First-principles data

monoclinic HfO2 (space group P21/c), interstitial W, charge +4 / DFT-r2SCAN (remark: the ground state's spin is unsure) / average Bader charge of 2 Hf atoms 3.0 Å from the defect center 2.61 e / net Bader charge of one hafnium atom located 3.1 Å from the centre of the defect 2.63 e / net Bader charge of one oxygen atom located 3.3 Å from the centre of the defect -1.35 e / net Bader charge of one hafnium atom located 3.3 Å from the centre of the defect 2.67 e / net Bader charge of one oxygen atom located 3.4 Å from the centre of the defect -1.34 e / net Bader charge of one oxygen atom located 4.0 Å from the centre of the defect -1.28 e